Crystal  Symmetry  Case  Functional  Remark  Result
monoclinic BaSbAs  P2_1/m  Sr replacing Ba (Sr_{Ba}), 1 in 8  DFT (r2SCAN)  -  density of states within about 0.4 eV of the Fermi level 0.298 states/eV per atom
monoclinic ordered Ta0.5Nb0.5S2  P2/m  -  HSE06+D3(BJ)  -  density of states within about 0.4 eV of the Fermi level 0.420 states/eV per atom
orthorhombic Ni2Pt5Si  Pbam  neutral Pt vacancy (V_{Pt}) (next to 4 Ni, 6 Pt and 2 Si), 32-atom cell  DFT (r2SCAN)  -  density of states within about 0.4 eV of the Fermi level 0.698 states/eV per atom; spin polarisation near the Fermi level -44.83 %; net spin moment of the cell 10.67 μB; largest spin moment on one atom 1.105 μB
trigonal ordered Zr0.25Ti0.75V2  P3m1  Ta replacing Ti (Ta_{Ti}) (next to 1 Ti, 12 V and 3 Zr), 1 in 9  DFT-PBEsol  -  density of states within about 0.4 eV of the Fermi level 1.631 states/eV per atom
Hf2RuAl3  R-3m  neutral Al vacancy, 24-atom cell  HSEsol  -  density of states within about 0.4 eV of the Fermi level 0.620 states/eV per atom
triclinic ordered Ge0.4Si0.6C  P1  Ga replacing Ge (Ga_{Ge}) (next to 1 C), 1 in 8  DFT (r2SCAN)  -  density of states within about 0.4 eV of the Fermi level 0.081 states/eV per atom
CaPd7  Fm-3m  -  BEEF-vdW  -  density of states within about 0.4 eV of the Fermi level 1.237 states/eV per atom
triclinic PbGeSi14C4  P1  -  DFT (r2SCAN)  -  density of states within about 0.4 eV of the Fermi level 0.046 states/eV per atom; energy of mixing from GeSi7C2 and PbSi7C2 in the Cm structure 1.015 meV/atom
orthorhombic PtCoWTi  Pmmm  -  r2SCAN+rVV10+SOC  -  density of states within about 0.4 eV of the Fermi level 0.798 states/eV per atom
W3MoGe2Si6  C2/m  neutral W-on-Ge antisite, 36-atom cell  HSEsol  -  density of states within about 0.4 eV of the Fermi level 0.199 states/eV per atom
cubic Rh7W  Fm-3m  neutral Rh vacancy (V_{Rh}) (next to 12 Rh), 32-atom cell  r2SCAN-L  -  density of states within about 0.4 eV of the Fermi level 1.147 states/eV per atom
MgLa4Co  F-43m  Fe substituting for Co, 1 in 4  hybrid DFT (HSE06)  -  density of states within about 0.4 eV of the Fermi level 0.806 states/eV per atom
monoclinic Ag3TeS3  P2_1/m  P replacing S (P_{S}) (site 3 of 3), 1 in 12  DFT-PBEsol  -  density of states within about 0.4 eV of the Fermi level 0.215 states/eV per atom
Zr2NbAu  P4/mmm  -  DFT (LDA)  -  density of states within about 0.4 eV of the Fermi level 1.044 states/eV per atom
tetragonal Ga2Ag2Ca  P4/nmm  neutral N interstitial defect (N_{i}), 30-atom cell  HISS  -  density of states within about 0.4 eV of the Fermi level 0.315 states/eV per atom
rhombohedral CuAuRh2Mg4  R-3m  neutral Rh vacancy (V_{Rh}), 32-atom cell  MS-B86bl  -  density of states within about 0.4 eV of the Fermi level 0.389 states/eV per atom
trigonal PtTaSSe3  P3m1  As replacing Se (As_{Se}) (site 3 of 3), 1 in 12  r2SCAN+rVV10  -  density of states within about 0.4 eV of the Fermi level 0.465 states/eV per atom
tetragonal RhTi2  I4/mmm  Lu replacing Rh (Lu_{Rh}), 1 in 9  OFR2  -  density of states within about 0.4 eV of the Fermi level 0.897 states/eV per atom
orthorhombic Ag3ZnLi3  Amm2  -  DFT (r2SCAN)  -  density of states within about 0.4 eV of the Fermi level 0.285 states/eV per atom; energy of mixing from Li4Ag3 and Zn4Ag3 in the I4/mmm structure -45.10 meV/atom
cubic Ir4Ca3Ge4  I-43m  neutral Ge-on-Ir antisite defect (Ge_{Ir}), 33-atom cell  DFT (r2SCAN)  -  density of states within about 0.4 eV of the Fermi level 0.263 states/eV per atom
cubic Ru2TaMg  Fm-3m  neutral Mg-on-Ru antisite defect (Mg_{Ru}), 32-atom cell  TASK  -  density of states within about 0.4 eV of the Fermi level 0.523 states/eV per atom
Mg3Rh3Bi  R-3m  Au substituting for Bi, 1 in 4  TM  -  density of states within about 0.4 eV of the Fermi level 0.272 states/eV per atom
rutile RuO2  -  neutral O vacancy (V_{O}), 24-atom cell  DFT-PBEsol  -  density of states within about 0.4 eV of the Fermi level 0.718 states/eV per atom
tetragonal SnIn2AgAu2  P-4m2  neutral In-on-Ag antisite defect (In_{Ag}), 24-atom cell  DFT (r2SCAN)  doubtful  density of states within about 0.4 eV of the Fermi level 0.316 states/eV per atom
rhombohedral Al9CaSr2  R-3m  -  hybrid DFT (HSE06)  -  density of states within about 0.4 eV of the Fermi level 0.338 states/eV per atom
NbMoN  P3m1  neutral Nb interstitial, 27-atom cell  DFT (r2SCAN)  -  density of states within about 0.4 eV of the Fermi level 0.491 states/eV per atom
cubic Nb3Te  Pm-3n  In replacing Nb (In_{Nb}), 1 in 24  optB88-vdW  -  density of states within about 0.4 eV of the Fermi level 0.623 states/eV per atom
orthorhombic MoNbS2Se2  Imm2  -  rVV10  -  density of states within about 0.4 eV of the Fermi level 0.409 states/eV per atom
cubic Pt2ScY  Fm-3m  -  hybrid DFT (HSE06)  -  density of states within about 0.4 eV of the Fermi level 0.456 states/eV per atom
tetragonal Sc6C2Bi3  I4/mmm  -  hybrid DFT (HSE06)  -  density of states within about 0.4 eV of the Fermi level 0.288 states/eV per atom
hexagonal Pb3La5Se  P6_3/mcm  neutral Se self-interstitial (Se_{i}), 36-atom cell  r2SCAN+SOC  -  density of states within about 0.4 eV of the Fermi level 0.627 states/eV per atom
hexagonal Zn2NiSr2P3  P6_3/mmc  Cu replacing Zn (Cu_{Zn}), 1 in 12  DFT (r2SCAN)  -  density of states within about 0.4 eV of the Fermi level 0.370 states/eV per atom